First-principles data

BaCu2F8 (I422) | r²SCAN | density 3.87 g/cc
K2NiBr6 (Fm-3m) | r2SCAN+U+rVV10 | net magnetization 0.0 μB per atom
Tl3Mg2F7 (I4/mmm) | r²SCAN | principal component of the electric field gradient at the magnesium site -0.31 ×10²¹ V/m² | (V_xx − V_yy)/V_zz at the Mg site 0.00 | magnitude of e²qQ/h at the Mg site 1.50 MHz | highest-frequency Mg NQR line 0.449 MHz
F9HfIn3 (Cc) | HSE | computed band gap 3.0 eV
V4Al23 (P63/mmc) | r²SCAN | formation energy from the elements -0.2 eV per atom
C4H18Cl4CoN8O4 (P21/c) | HSE | computed E_g^dir 4.75 eV
Na2Mn(AsO4)(CO3) (P21/m) | r2SCAN+U shifted to the HSE06 gap | RI (long-wavelength limit) 1.73 | electronic part of the relative permittivity (ε_el) 2.98 | n(589 nm) 1.83 | Δn(λ → ∞) 0.198 | birefringence at 589 nm 0.292 | direct optical absorption onset E_onset at 1 μm⁻¹ 2.60 eV
C11H21N3 (Cc) | r2SCAN+rVV10 shifted to the HSE06 gap | direct optical absorption onset E_onset at 1 μm⁻¹ 4.73 eV | computed energy difference ΔE (absorption onset minus band gap) 0.22 eV | direct optical absorption onset E_onset at 10 μm⁻¹ 4.90 eV | α at 589 nm (direct transitions only) 0.00 per μm | ideal solar cell efficiency η (thickness L = 0.5 μm, direct absorption) 0.0 %
Ag2MnSnS4 (I-42m) | r²SCAN | valence-band hole effective mass within the ab plane 1.9 m0 | effective mass of holes in the c direction 1.4 m0
BaFMgSb (P4/nmm), Mössbauer hyperfine parameters of 121Sb | r2SCAN+rVV10 | isomeric shift of Sb referred to InSb 1.25 mm/s | signed quadrupole coupling constant (QCC) of Sb -0.25 mm/s | principal component of the electric field gradient at the antimony site 0.58 ×10²¹ V/m² | (V_xx − V_yy)/V_zz at the Sb site 0.00
C34H28N6O2 (P-1) | r2SCAN+rVV10 | hull distance 211 meV per atom | cohesive energy 5.21 eV per atom | density 1.42 g/cc
Ga3GePd2Y3 (P-62m) | r²SCAN | elastic constant C11 162 GPa | elastic constant C12 65.9 GPa | elastic constant C13 60.9 GPa | elastic constant C33 138 GPa | elastic constant C44 45.3 GPa